## CrB-type tungsten monoboride
BEEF-vdW results
near-Fermi-level density of states (DOS, window half-width ≈ 0.2 eV): 0.414 states/eV per atom
⟨vF⟩: 6.356 10⁵ m/s

## iron silicide (Fe5Si) (space group P-62m, no. 189), -0.5% biaxial strain in the (0001) plane
BLYP results
net spin moment: 1.89 Bohr magnetons per atom

## Rb2TiClBr5 (space group I4mm), on the lattice of Rb2ZrClBr5
vdW-DF results
theoretical minimum direct band gap: 1.428 eV

## silane (space group I-43m, no. 217)
PET-OMat-S+D3(BJ) (machine-learned potential) results
stiffness matrix element C11: 8.60 GPa
stiffness matrix element C12: 8.31 GPa
stiffness matrix element C44: 9.10 GPa

## magnesium vanadium oxide (MgVO3) (space group R-3, no. 148), no spin
r²SCAN-L results
remark: doubtful: it includes the strain energy of another functional's geometry
relative energy vs. FM start: 223.9 meV per V atom

## Ta2W3C2N3 (space group Amm2), -1.5% biaxial strain in the (010) plane
r2SCAN meta-GGA results
near-Fermi-level density of states (DOS, window half-width ≈ 0.2 eV): 0.180 states/eV per atom
energy relative to the unstrained structure: 14.05 meV atom⁻¹
avg. in-plane stress (+ = tension): -14.21 GPa

## CrB-type YSi (space group Cmcm), +2.25% shear strain between [001] and [010]
r2SCAN meta-GGA results
average nearest-neighbor distance: 2.716 angstrom
smallest first-neighbour distance of yttrium: 2.949 angstrom
largest Y–ligand distance in the first coordination shell: 3.131 angstrom

## Cu3Mo13 intermetallic (space group Amm2, no. 38)
r2SCAN meta-GGA results
ρ: 9.929 g/cm3
average nearest-neighbor distance: 2.648 angstrom
a: 6.309 angstrom
b: 8.776 angstrom
lattice constant c: 8.688 angstrom
⟨dNN⟩ (Cu site, 14-fold coordination): 2.868 angstrom

## WRu2Zn intermetallic (space group Fm-3m, no. 225)
AM05 results
K0: 292 GPa

## C6 Cl4 O6 Ru2 (space group C2/m, no. 12), at 2 GPa
TASK results
electron band mass: 2.69 m_0

## Cu2 Se3 Si1 (space group Cc, no. 9), +2.25% biaxial strain in the (010) plane
DFT (PBEsol) results
theoretical minimum direct band gap: 0.268 eV

## Fe4MnPd2Ni intermetallic (space group P4/mmm, no. 123)
MACE-MPA-0 (machine-learned potential) results
stiffness matrix element C44: 96.93 GPa
Poisson's ratio (Voigt–Reuss–Hill average): 0.305
polycrystalline P-wave velocity: 5.050 km s⁻¹
transverse elastic wave velocity in the polycrystal: 2.676 km s⁻¹
θD^el: 378.8 K

## Mo2 Pt1 Se4 Te2 (space group P-6m2, no. 187)
SCAN+rVV10 results
mean atomic volume: 22.7 Å³ per atom

## Cd1 Pb5 Se1 Te5 (space group P3m1, no. 156)
PET-OMAD-S (machine-learned potential) results
remark: without LO-TO splitting
highest Γ-point phonon frequency: 128 1/cm

## Cs2NaNbOF5 (space group I4mm)
r2SCAN meta-GGA results
a: 6.312 angstrom
lattice constant c: 8.731 angstrom
ρ: 4.704 g/cm3
average nearest-neighbor distance: 2.262 angstrom

## titanium gallium nitride (Ti7GaN2) (space group Fm-3m, no. 225)
r2SCAN meta-GGA results
near-Fermi-level density of states (DOS, window half-width ≈ 0.2 eV): 0.999 states/eV per atom
Voigt–Reuss–Hill shear modulus: 72.14 GPa
Hill Young's modulus EH: 190.0 GPa
stiffness matrix element C11: 274.5 GPa
stiffness matrix element C12: 121.8 GPa
stiffness matrix element C44: 69.46 GPa